Computed values

monolayer PbBi2Te4 stacked on monolayer hafnium trisulfide
functional: HSE06 with a spin-orbit shift
computed Eg(HfS3): 1.937 eV
computed Eg(PbBi2Te4): 0.449 eV

Bi2Te2Se on SnS
functional: HSE06 with a spin-orbit shift
remark: unreliable, as it has next to no gap
computed Eg(SnS): 2.126 eV
computed Eg(Bi2Te2Se): 0.506 eV

Bi2Te2Se on HfNI
functional: HSE06 with a spin-orbit shift
remark: unreliable, as it has next to no gap
computed Eg(HfNI): 1.367 eV
computed Eg(Bi2Te2Se): 0.506 eV

monolayer bismuth tellurobromide stacked on monolayer zirconium disulfide
functional: HSE06 with a spin-orbit shift
computed Eg(ZrS2): 1.981 eV
computed Eg(BiTeBr): 1.226 eV